hydroxylated bixbyite In2O3(111), with 3.4 bridging OH per nm², surface O atom (bonded to 2 In, and to C of the adsorbate; 0.7 Å below the adsorbate-free surface's top heavy atom) beside intact adsorbed HCOOH, coverage 0.56 per nm²; r²SCAN+rVV10 (remark: at best metastable, as a reacted form is lower); minimum O–In bond length 2.12 Å; length of the longest oxygen–indium bond 2.19 Å; O–C bond length to the adsorbate 1.42 Å